Computed values

| crystal | system | theory | remark | result |
|---|---|---|---|---|
| O atom in an interstitial position near the boundary between monoclinic HfO2(001) and amorphous SiO2 | 5.1 Å into the monoclinic HfO2 from interface 2, bonded to 3 Hf + 1 O at charge +2, bonded to 3 Hf at charge -2 | hybrid DFT (HSE06) | one site in one model; this method missed its lab check | isotropic O-17 hyperfine coupling of the atom with the most spin (charge state +1) -49.8 MHz |
| O interstitial near the amorphous HfO2/amorphous InGaZn4O7 interface | 2.4 Å from interface 1 in a-HfO2, coordinated by 3 Hf and 1 O in the +2 charge state and by 4 Hf in the -2 charge state | hybrid DFT (HSE06) | one site in one model; the defect moves or rebonds away from this site; this method missed its lab check | isotropic O-17 hyperfine coupling of the atom with the most spin (charge state -1) -50.7 MHz |
| carbon substituted for silicon near the interface of SiO2 with the (1-100) face of 4H-SiC | at a depth of 5.8 Å in amorphous SiO2 from interface 1, 4-fold coordinated by O | hybrid DFT (HSE06) | one site in one model; its depth differs with its charge; this method missed its lab check | isotropic O-17 hyperfine coupling of the atom with the most spin (charge state +1) -37.2 MHz |